r²SCAN gives a Ru_Fe center (site 2 of 2) in CaFe₂BiO₆ (R3) (site fraction 1/8) (remark: doubtful: the smearing may have much effect on the result) a total magnetic moment per cell of 35.93 Bohr magnetons.
MACE-MPA-0 (machine-learned potential) predicts that In4Al2B2Sb5As3 (Imm2) (remark: doubtful: the cell and its end members may not have kept one structure) has a ΔH_mix relative to In₂AlBAs₄ (Amm2) and In₂AlBSb₄ (Amm2) of 46.57 meV per atom.